compound  space group  experiment  theory  result
TlAlO3  No. 62  -  DFT-HSE06  calculated least direct gap 2.21 eV; density 9.07 g/cm³; energy above competing phases 65 meV/atom
Rb2Li14Pb3O14  Immm  -  DFT-HSE06  calculated least direct gap 3.67 eV
Cs4Tc6S13  No. 15  -  DFT-HSE06  calculated least direct gap 1.69 eV
Na4WO5  No. 79  -  DFT-HSE06  calculated least direct gap 5.22 eV
gamma-SeO2  Pmc21  -  DFT-HSE06  calculated least direct gap 5.28 eV
infinite-layer SrFeO2  P4/mmm  -  r2SCAN+U+rVV10  calculated least direct gap 1.74 eV
Ag2SrSnSe4  I-42m  -  DFT-HSE06  calculated least direct gap 1.41 eV; density 5.61 g/cm³
BaGeF6  No. 148  BaGeF6 (R-3m): density = 4.56 g/cm³  DFT-HSE06  calculated least direct gap 8.85 eV; density 3.71 g/cm³; energy above competing phases 26 meV/atom
PbCd2F6  Immm  -  PBE0  calculated least direct gap 6.20 eV; density 6.92 g/cm³; energy above competing phases 19 meV/atom
Rb2HgO2  No. 139  -  DFT-PBE  calculated least direct gap 2.11 eV
TiTcS2Br2  P-1  -  DFT-HSE06  calculated least direct gap 1.12 eV
TlCaAgTe2  No. 119  -  DFT-HSE06  calculated least direct gap 2.18 eV